Formula; Space group; Functional; Formation energy [eV/atom]
V5Al2C3; R-3m; r2SCAN meta-GGA; -0.60
ordered YTe₀.₅Se₀.₅; R3m, rhombohedral; r2SCAN meta-GGA; -1.70
ordered ZnTe₀.₅S₀.₅; I4̄2d, tetragonal; r2SCAN meta-GGA; -0.74
BiSb2Te3; P-3m1; r2SCAN meta-GGA; -0.16